NbP (I41md, no. 109), NbAs prototype, [001] tensile loading, all other stresses zero; r²SCAN; d(Nb–P) of the most stretched bond at tensile strain ε = 0%: 2.540 Å; d(Nb–P) of the most stretched bond at tensile strain ε = 1%: 2.547 Å; d(Nb–P) of the most stretched bond at tensile strain ε = 2.5%: 2.558 Å; d(Nb–P) of the most stretched bond at tensile strain ε = 5%: 2.578 Å; d(Nb–P) of the most stretched bond at tensile strain ε = 7.5%: 2.598 Å; d(Nb–P) of the most stretched bond at tensile strain ε = 10%: 2.620 Å